Calculated properties

compound  functional  remark  rate per path of hopping along the step's foot (25 °C) [s⁻¹]  rate per path of hopping along the step's foot (100 °C) [s⁻¹]  rate per path of hopping along the step's foot (250 °C) [s⁻¹]  rate per path of hopping along the step's foot (400 °C) [s⁻¹]
lone copper adatom at an A step on Cu(111) whose edge has tin in every second site  transition-state theory on RPBE with r2SCAN+rVV10's prefactor  the same calculation in r2SCAN+rVV10 missed its lab check on barriers; the adatom is metastable, as it's lower once it enters or rearranges the surface; the added element's arrangement is assumed  7e+08  3.8e+09  2.6e+10  7.7e+10